GGA-PBE run on YZnPO in R-3m, (11-20) surface, 9.6 Å film finished: electron affinity = 2.61 eV
optB88-vdW run on orthorhombic BaI2 in Pnma, (010) surface, 10.9 Å film finished: ionization potential = 6.60 eV